Simulation summary

We ran DFT (PBEsol) on the tetragonal (P42/nmc) phase of HfO$_{2}$ doped with Sc on 6.25% of cation sites, with 1.56% of the O sites vacant for charge compensation (polar-phase (111) in-plane lattice, ε$_{∥}$ = -3%, this phase in its lowest-energy epitaxial orientation, single quasirandom Hf$_{30}$Sc$_{2}$O$_{63}$ supercell) (remark: not checked against measurements; the tetragonal cell is distorted, and is tetragonal only on average) and found that its shortest edge length of the pseudo-cubic unit cell is 5.104 Å, its intermediate pseudocubic lattice parameter is 5.107 Å and its maximum pseudocubic lattice parameter is 5.237 Å.